With DFT-PBEsol, we obtain for Ga1 Ru1 U1 (10-10) [P-62m, no. 189] (d_slab = 5.8 Å) an E_surf of 1.92 J m-2. Calculations on Mg2 Pb3 S1 Se3 Te1 [Imm2, no. 44] with DFT-r2SCAN yield a strong-absorption edge at α = 10 × 10⁴ cm⁻¹ of 1.975 eV, a reflectance at 589 nm of 42.87 %, a RI at 589 nm of 4.677, an extinction coefficient κ (λ = 589 nm) of 0.719, a RI at 193 nm of 1.409 and an extinction coefficient κ (λ = 193 nm) of 1.656. Calculations on P substituting for S (site 4 of 4) in Pb2SnS2Se [Pm] (1 in 8) with DFT (LDA) (remark: doubtful: it includes the strain energy of another functional's geometry) yield a substitutional energy of 1.43 eV. Calculations on Bi1 Cs1 H1 In1 [P3m1, no. 156] with DFT-PBEsol yield a Voigt–Reuss–Hill shear modulus of 11.28 GPa, a Young's modulus E in the Hill approximation of 28.59 GPa, a single-crystal elastic constant C11 of 49.58 GPa, a single-crystal elastic constant C12 of 18.22 GPa, a single-crystal elastic constant C13 of 11.42 GPa and a single-crystal elastic constant C33 of 21.49 GPa. Calculations on a free-standing 2D crystal of Br2 F1 Y1 [Immm, no. 71] (thickness of 3 layers) with HSE06+D3 yield a theoretical band gap of 4.96 eV. Calculations on Mn1 S4 Y2 [I4_1/amd, no. 141] with mBEEF yield a max. atomic spin moment m_s of 4.473 Bohr magnetons. With r²SCAN+SOC, we obtain for Os1 Sb1 Ta1 (110) [F-43m, no. 216] (d_slab = 10.9 Å) (remark: doubtful: it includes the strain energy of another functional's geometry) an E_surf of 2.14 J m-2. With DFT-r2SCAN, we obtain for Zn-site Ga in Cd3 S3 Te1 Zn1 [P3m1, no. 156] (sublattice concentration 1/4) (remark: doubtful: the moment doesn't fit the electron count, so bands are partly filled on this k-mesh) a total spin magnetic moment of the cell of 0.778 Bohr magnetons and a max. atomic spin moment m_s of 0.206 Bohr magnetons.